Q: What does BEEF-vdW on rescaled rev-vdW-DF2 geometries give for the Pt_Ru defect 4.4 Å below the Ru(10-11) surface (remark: the same calculation in rev-vdW-DF2 missed its lab check on pure metals)?
A: The formation energy of substitutional Pt on the Ru site (referenced to the elemental solids) is 0.03 eV.

Q: What does BEEF-vdW on rescaled rev-vdW-DF2 geometries give for the NiSi(010) slab with one Ag atom substituted at the Ni site 0.1 Å below its Ni/Si-terminated surface (crystal axes b, a, c in order of increasing length) (remark: the same calculation in rev-vdW-DF2 missed its lab check on pure metals)?
A: The E_sub (Ag from Ag(s), Ni to FM Ni(s)) is 0.78 eV and the energy of segregation from the corresponding site 5.0 Å deep to this site (negative if favorable) is -1.72 eV.

Q: What does rev-vdW-DF2 give for substitutional S on the Si site 2.3 Å below the Mo/Si-terminated (110) surface of tetragonal MoSi2 (remark: this method missed its lab check on pure metals)?
A: The S-for-Si substitutional energy with μ(S) = E(H2S, gas) − E(H2, gas) and μ(Si) = E(solid Si) per atom is 0.70 eV and the energy of segregation from the corresponding site 4.5 Å deep to this site (negative if favorable) is -0.24 eV.

Q: What does rev-vdW-DF2 give for a single H-for-Si substitution in the terminating Si plane of IrSi(011) (axes b < a < c, H sits at the side of the vacancy, whose formation is included) (remark: this method missed its lab check on pure metals)?
A: The substitution energy of H for Si, H from gaseous ½ H2, Si returned to solid Si is 1.71 eV.